Simulation summary

When ThCr2Si2-type SrPd2Sb2 in I4/mmm (r2SCAN structure) is calculated with PBEsol + Boltzmann transport with a constant mean free path (remark: not checked against measurements), the transverse ordinary magnetoresistance Δρ/ρ0 (three-axis mean, B × mean free path = 100 T·nm) is 0.84 %, the transverse ordinary magnetoresistance Δρ/ρ0 (three-axis mean, B × mean free path = 1000 T·nm) is 24 %, the orbital Δρ/ρ (B ∥ I, three-axis average, Bℓ = 100 T nm) is 0.23 % and the orbital Δρ/ρ (B ∥ I, three-axis average, Bℓ = 1000 T nm) is 7.9 %.

We ran r2SCAN + Boltzmann transport with a constant mean free path on AuTe2Cl in Cmcm (r2SCAN structure, axes a < c < b) (remark: not checked against measurements; without dispersion, so weakly bound layers or chains may lie too far apart; its Fermi surface is small, so slight doping could change this greatly) and found that its transverse ordinary magnetoresistance Δρ/ρ0 (three-axis mean, B × mean free path = 100 T·nm) is 3.3 %, its transverse ordinary magnetoresistance Δρ/ρ0 (three-axis mean, B × mean free path = 1000 T·nm) is 190 %, its orbital Δρ/ρ (B ∥ I, three-axis average, Bℓ = 100 T nm) is 2.1 % and its orbital Δρ/ρ (B ∥ I, three-axis average, Bℓ = 1000 T nm) is 58 %.